## EuTiTaO6 (Cm)
r²SCAN results
volume: 13.2 Å³ per atom

## defect chalcopyrite manganese thiogallate
GGA-PBE results
largest atomic moment: 4.04 μB
magnetisation: 0.00 T
lead of parallel spins over the best other order: -8 meV per magnetic atom

## SmBO3 (Pnma)
GGA-PBE results
energy of formation: -3.03 eV per atom

## Cd1 Si1 Sr1 (P63/mmc, no. 194)
r²SCAN results
shear modulus: 36.4 GPa
Young's modulus: 87 GPa

## Be1 K1 Sb1 (P-6m2, no. 187)
r²SCAN results
energy of formation: -0.36 eV per atom

## Fe1 Mn3 Nb2 (C2, no. 5)
r²SCAN results
volume: 14.2 Å³ per atom

## Ga1 Sn1 Ta6 (Pm-3, no. 200)
GGA-PBE results
density: 14.54 g/cm³
cohesive energy: 6.87 eV/atom
states at Fermi level: 1.60 per eV per atom

## zinc-blende sodium chloride
GGA-PBE results
net moment: 0.00 μB per atom